crystal & space group & system & theory & remark & result \\
\hline
hexagonal tungsten disilicide & P6$_2$22, no. 180 & point defect Pd$_{\mathrm{Si}}$, 1 in 18 & r²SCAN & - & ΔE$_{sub}$ 0.35 eV \\
PtPd$_2$Ni$_5$Si$_4$ & Pm, no. 6 & point defect As$_{\mathrm{Si}}$ (next to 5 Ni, 2 Pd and 2 Pt), 1 in 8 & r2SCAN+SOC & - & average DOS within approximately ±0.4 eV of the Fermi level 0.236 states/eV per atom \\
α-MoB2 & P6/mmm & - & LDA & - & average DOS within approximately ±0.4 eV of the Fermi level 0.501 states/eV per atom \\
Te$_2$As$_2$S & - & point defect Sb$_{\mathrm{Te}}$ (site 1 of 2) in a sheet, 1 in 12 & r²SCAN & doubtful: it includes the strain energy of another functional's geometry & ΔE$_{sub}$ 0.65 eV \\
Fe2Ge & P-62m & - & r²SCAN & doubtful: the cell's symmetry or starting geometry may have kept it from a lower structure & average DOS within approximately ±0.4 eV of the Fermi level 0.534 states/eV per atom; spin polarization near E$_F$ -53.83 %; maximum atom-resolved spin moment 2.666 μB \\
Ti4NbRu5 & P4/mmm & - & HSE06 & - & average DOS within approximately ±0.2 eV of the Fermi level 0.263 states/eV per atom \\
(100) RuNiGeSi surface & P2$_1$, no. 4 & 13.9 Å film & r²SCAN & - & surface energy per unit area 2.06 J/m^2 \\
NbIr & P4/mmm, no. 123 & point defect Lu$_{\mathrm{Nb}}$, 1 in 16 & HSE06 & - & average DOS within approximately ±0.4 eV of the Fermi level 0.656 states/eV per atom \\